[DFT-HSE06] La3V2N6 (lanthanum vanadium nitride) in I4/mmm, No. 139: electronic density of states near the Fermi level (within about 0.4 eV) = 0.128 states/eV per atom
[DFT-PBEsol] TaV2W2Si10 in I4/mmm: electronic density of states near the Fermi level (within about 0.4 eV) = 0.286 states/eV per atom
[DFT (LDA)] Bi2SbSe4 in Imma, No. 74, constrained to the Bi2SbTe4 lattice: electronic density of states near the Fermi level (within about 0.4 eV) = 0.413 states/eV per atom
[HSE12] Ir-Rh-Al-Ga compound Ir2Rh4Al3Ga3 in Pmmm, No. 47 (remark: doubtful: the average over energy may be far from the value at the Fermi level itself, and can even change the other way): electronic density of states near the Fermi level (within about 0.4 eV) = 0.195 states/eV per atom
[DFT-HSE06] W-Ta-Re-Sn compound W4Ta3ReSn4 in Amm2, No. 38, constrained to the W4ReMo3Sn4 lattice: electronic density of states near the Fermi level (within about 0.4 eV) = 0.421 states/eV per atom
[LDA (VWN)] InCuSe (indium copper selenide) in R-3m, No. 166 (remark: doubtful: the k-mesh, or the interpolation on it, may be too coarse): electronic density of states near the Fermi level (within about 0.4 eV) = 0.399 states/eV per atom
[vdW-DF-cx] NbWSe2Te2 in P3m1, No. 156, (0001) in-plane biaxial strain of +1% (remark: doubtful: the average over energy may be far from the value at the Fermi level itself, and can even change the other way): electronic density of states near the Fermi level (within about 0.4 eV) = 0.457 states/eV per atom
[MVS] Ti-Hf-Mn compound TiHfMn4 in P-3m1, No. 164: electronic density of states near the Fermi level (within about 0.4 eV) = 1.211 states/eV per atom
[DFT (LDA)] Ag-Au-Cu-Sn compound AgAu7CuSn2 in Cm, No. 8, under uniaxial strain of -0.75% in the [100] direction: electronic density of states near the Fermi level (within about 0.4 eV) = 0.316 states/eV per atom
[DFT-r2SCAN] Ta-Ru-Co-Al compound TaRu5CoAl5 in I-4m2, No. 119: electronic density of states near the Fermi level (within about 0.4 eV) = 0.520 states/eV per atom
[rVV10] Mo4TiSTe9 in Cm, No. 8: electronic density of states near the Fermi level (within about 0.4 eV) = 0.417 states/eV per atom
[r²SCAN+D3(BJ)] V2MoS8 (vanadium molybdenum sulfide) in Cmm2, No. 35, at a pressure of 0.5 GPa: electronic density of states near the Fermi level (within about 0.4 eV) = 0.318 states/eV per atom
[DFT (LDA)] CoIn3 in P42/mnm, -1.6% biaxial strain in the (100) plane: electronic density of states near the Fermi level (within about 0.4 eV) = 0.451 states/eV per atom
[DFT-HSE06] Y7LuC3N in R3m, No. 160, at a pressure of 4.5 GPa: electronic density of states near the Fermi level (within about 0.4 eV) = 0.462 states/eV per atom
[rMS-RPBEl] Ti4Ru2NiAl9 in P4mm, +3% uniaxial strain along [001]: electronic density of states near the Fermi level (within about 0.4 eV) = 0.662 states/eV per atom
[optB88-vdW] CoGa2O6 in Pnnm, no spin: electronic density of states near the Fermi level (within about 0.4 eV) = 0.897 states/eV per atom
[DFT-PBEsol] Zr2TiCo2Si3 (zirconium titanium cobalt silicide) in Cmc2_1, No. 36, (001) in-plane biaxial strain of -1%: electronic density of states near the Fermi level (within about 0.4 eV) = 0.776 states/eV per atom, E(ε) − E(0) = 3.410 meV atom⁻¹, ⟨σ∥⟩ (tension positive) = -3.701 GPa
[DFT-PBEsol] Sr3TiAl2O9 (strontium titanium aluminum oxide) in P-3m1, No. 164, under uniaxial strain of +1% in the [0001] direction: electronic density of states near the Fermi level (within about 0.4 eV) = 0.557 states/eV per atom, E(ε) − E(0) = 0.782 meV atom⁻¹, applied uniaxial stress (σ > 0 for tension) = 2.488 GPa
[MS0] Pu-In compound PuIn3 in P4/mmm, No. 123 (remark: not the ground state): electronic density of states near the Fermi level (within about 0.4 eV) = 1.956 states/eV per atom, highest spin magnetic moment among all atomic sites = 5.336 Bohr magnetons
[DFT-r2SCAN] MnFe2SiGe in Pmm2, No. 25: electronic density of states near the Fermi level (within about 0.4 eV) = 0.601 states/eV per atom, spin polarization P close to the Fermi level = -31.07 %, highest spin magnetic moment among all atomic sites = 3.374 Bohr magnetons, energy difference ΔE with respect to the P2/m ordered configuration = 2.740 meV atom⁻¹
[DFT-PBEsol] Rh3Co13 in Cmm2, +2% biaxial strain in the (010) plane, other dimensions held: electronic density of states near the Fermi level (within about 0.4 eV) = 1.152 states/eV per atom, spin polarization P close to the Fermi level = -30.50 %, highest spin magnetic moment among all atomic sites = 1.693 Bohr magnetons, ⟨σ∥⟩ (tension positive) = 10.43 GPa
[DFT-r2SCAN] AgPAsN in C2, No. 5: electronic density of states near the Fermi level (within about 0.4 eV) = 0.049 states/eV per atom
[DFT (LDA)] NpSi in P21/m, +3% biaxial strain in the (100) plane: electronic density of states near the Fermi level (within about 0.4 eV) = 2.420 states/eV per atom, highest spin magnetic moment among all atomic sites = 3.055 Bohr magnetons
[PBEsol+D3(BJ)] Ba-Pb compound BaPb3 in R-3m, No. 166, under uniaxial strain of +1.5% in the [0001] direction: electronic density of states near the Fermi level (within about 0.4 eV) = 0.513 states/eV per atom
[BEEF-vdW] Mg8Pt4Pd2LiZn in P2/m: electronic density of states near the Fermi level (within about 0.4 eV) = 0.335 states/eV per atom
[DFT (LDA)] TaW3Te8 (tantalum tungsten telluride) in P-6m2, No. 187 (remark: doubtful): electronic density of states near the Fermi level (within about 0.4 eV) = 0.272 states/eV per atom
[DFT-HSE06] Nb-Co compound Nb15Co in Cmmm, No. 65, under uniaxial strain of +0.8% in the [010] direction: electronic density of states near the Fermi level (within about 0.4 eV) = 0.962 states/eV per atom
[DFT-PBEsol] Ag2CuAu9 in C2/m, +1.5% biaxial strain in the (100) plane: electronic density of states near the Fermi level (within about 0.4 eV) = 0.267 states/eV per atom, E(ε) − E(0) = 4.398 meV atom⁻¹, ⟨σ∥⟩ (tension positive) = 2.751 GPa
[r²SCAN+D3(BJ)-ATM] VWS3Se in P3m1, No. 156, at a pressure of 2 GPa: electronic density of states near the Fermi level (within about 0.4 eV) = 0.185 states/eV per atom, spin polarization P close to the Fermi level = -47.19 %, highest spin magnetic moment among all atomic sites = 0.926 Bohr magnetons
[DFT-r2SCAN] La-Co-Pd compound La3Co7Pd2 in R-3m, No. 166: electronic density of states near the Fermi level (within about 0.4 eV) = 0.791 states/eV per atom, spin polarization P close to the Fermi level = -52.90 %, highest spin magnetic moment among all atomic sites = 1.643 Bohr magnetons
[r²SCAN-L] Pd-Bi compound Pd5Bi in Cmme, No. 67, under uniaxial strain of +2.25% in the [100] direction: electronic density of states near the Fermi level (within about 0.4 eV) = 0.749 states/eV per atom
[mBEEF] FePtF6 (iron platinum fluoride) in P-31c, No. 163, collinear AFM, moments changing sign from one (0001) plane to the next: electronic density of states near the Fermi level (within about 0.4 eV) = 0.612 states/eV per atom, highest spin magnetic moment among all atomic sites = 4.000 Bohr magnetons